DFT results

compound  symmetry  case  theory  result  observed
LiAg2PbF8  P1  -  r²SCAN  net magnetization 0.08 μB/atom  -
monoclinic Sr2NiNbO6  C2/m  -  HSE  maximum absolute local magnetic moment on Ni (atomic-sphere integration) 0.95 μ_B  -
orthorhombic Y3IrSn  Cmcm  -  r²SCAN  electric field gradient (EFG) V_zz at iridium nuclei 12.1 ×10²¹ V/m²; EFG asymmetry (Ir) 0.55; magnitude of e²qQ/h at the Ir site 240 MHz; highest Ir NQR frequency 126 MHz  -
triclinic SrAuF6  P-1  197Au Mössbauer effect  r²SCAN  nuclear quadrupole splitting of Au -2.38 mm/s; electric field gradient (EFG) V_zz at gold nuclei -22.4 ×10²¹ V/m²; EFG asymmetry (Au) 0.19  -
orthorhombic GdIrGe  Pnma  193Ir Mössbauer effect  r²SCAN  nuclear quadrupole splitting of Ir 2.27 mm/s; electric field gradient (EFG) V_zz at iridium nuclei 13.3 ×10²¹ V/m²; EFG asymmetry (Ir) 0.80  -
orthorhombic ZrTiNb  I212121  -  r²SCAN  mean Bader basin volume V_Bader of Zr 18.7 Å^3; mean Bader basin volume V_Bader of Ti 15.5 Å^3; mean Bader basin volume V_Bader of Nb 25.1 Å^3  -
tetragonal SrNbIr2Al  I-4m2  193Ir Mössbauer effect  r²SCAN  nuclear quadrupole splitting of Ir 3.06 mm/s; electric field gradient (EFG) V_zz at iridium nuclei 17.4 ×10²¹ V/m²; EFG asymmetry (Ir) 0.94  -
Ti2AuN MAX phase  -  -  r²SCAN  magnitude of e²qQ/h at the Au site 489 MHz; highest Au NQR frequency 245 MHz  -
orthorhombic YWC2  Pnma  -  HSE06 + spin-orbit coupling  S_c (undoped, 300 K) -8 μV K⁻¹; S_c (undoped, 600 K) -14 μV K⁻¹; S_c (undoped, 900 K) -23 μV K⁻¹  -
Ruddlesden–Popper Nd2Ti2O5S2  -  -  HSE  undoped electrical conductivity over relaxation time along the a axis at 900 K 6.1e-05 ×10¹⁸ per Ω m s  -
tetragonal Ta2AuZn  P4mm  197Au Mössbauer effect  r²SCAN  nuclear quadrupole splitting of Au -0.71 mm/s; electric field gradient (EFG) V_zz at gold nuclei -6.69 ×10²¹ V/m²; EFG asymmetry (Au) 0.00  -
monoclinic Y4GaSb  C2/c  121Sb Mössbauer effect  r²SCAN  isomer shift (IS) at the Sb site relative to InSb 1.49 mm/s; Sb quadrupole coupling constant -4.04 mm/s; electric field gradient (EFG) V_zz at antimony nuclei 9.21 ×10²¹ V/m²; EFG asymmetry (Sb) 0.56  -
Ag3Ge5P6  I-43m  at 300 K  r²SCAN  phononic part of the thermal conductivity 0.72 W m-1 K-1; lattice thermal conductivity at a grain size of 100 nm 0.69 W m-1 K-1; lattice thermal diffusivity (D_lat) 0.38 mm²/s  thermal conductivity 1.2 W/(m K) (300 K, lattice part, approximate value)
trigonal PdInIrO6  P-31c  -  r²SCAN  electric field gradient (EFG) V_zz at iridium nuclei 20.2 ×10²¹ V/m²; EFG asymmetry (Ir) 0.00  -
tetragonal EuCuTeF  P4/nmm  -  r2SCAN + spin-orbit coupling  orbital contribution to the Eu magnetic moment with spins oriented along the c axis -0.017 μ_B; orbital magnetic moment of europium with spins along the a axis -0.016 μ_B  -
tetragonal Sc2CoSn2  I41/amd  -  r2SCAN + spin-orbit coupling  MAE per unit volume 0.084 MJ/m³; magnetic anisotropy energy (MAE) 0.053 meV per magnetic atom  -